Ga$_3$Al$_5$As$_4$Sb$_4$ (R3m), Bi replacing Sb (site 4 of 4), 1 out of 12
functional: N12
calculated energy of the lowest unoccupied state relative to the highest occupied state: 0.000 eV